Rh/Ga2AsP(110) interface
functional: r2SCAN with HSE06 band edges
remark: this method failed a lab check: a barrier's change between two contacts on one III–V crystal; this method failed a lab check: a barrier's change between two nitrides or other such compounds on Si or Ge
electron injection barrier: 1.08 eV
hole injection barrier: 0.73 eV

F-43m BAs(110)/F-43m InSb(110) interface
functional: r2SCAN+rVV10
W_sep: 1.05 J/m²
shortest interatomic distance across the interface: 2.28 Å
interface dipole potential: 0.79 eV

Ti5Si3/Si(110) interface, with Pt segregated at the interface
functional: r2SCAN
interface energy E_int: 0.15 J/m²

Pnma Sr2Ge(100)/I-42d CuGaS2(103) interface
functional: r2SCAN+rVV10
W_sep: 1.60 J/m²
shortest interatomic distance across the interface: 2.25 Å
interface dipole potential: -3.06 eV